Computed values

We ran rVV10 on rhombohedral GeSiC3 in R-3m, #166 and found that its enthalpy of formation is 0.44 eV per atom.

We ran WC on hexagonal intermetallic BaAu5 in P6/mmm, #191 and found that its enthalpy of formation is -0.45 eV per atom.

We ran rSCAN on tetragonal tungsten germanide (WGe2) in I4/mmm, #139 (remark: doubtful: it includes the strain energy of another functional's geometry) and found that its enthalpy of formation is 0.12 eV per atom.

We ran RPA@r²SCAN on rhombohedral sodium lithium oxide (NaLi2O3) in R32, #155 and found that its enthalpy of formation is -1.37 eV per atom.

When hexagonal strontium palladium phosphide (SrPdP) in P6_3/mmc, #194 is calculated with optB88-vdW, the enthalpy of formation is -1.06 eV per atom.

We ran HSE06 on tetragonal PbZn4SSe4 in I-4m2, #119 and found that its enthalpy of formation is -0.74 eV per atom.

When Ti2CuGe in P4/mmm is calculated with HSE06, the enthalpy of formation is -0.38 eV per atom.

When trigonal SrCaNI in P-3m1, #164 is calculated with TM, the enthalpy of formation is -1.28 eV per atom.

We ran r2SCAN on cubic intermetallic Co7Au in Fm-3m, #225 and found that its enthalpy of formation is 0.12 eV per atom.

When hexagonal calcium gold copper phosphide (Ca2AuCuP2) in P-6m2, #187 is calculated with HSE06, the enthalpy of formation is -0.93 eV per atom.

When In2Al3P5 in I-4m2 is calculated with WC (remark: doubtful: it includes the strain energy of another functional's geometry), the enthalpy of formation is -0.43 eV per atom.

When trigonal intermetallic SrLaAu2Ga2 in P-3m1, #164 is calculated with r2SCAN, the enthalpy of formation is -0.78 eV per atom.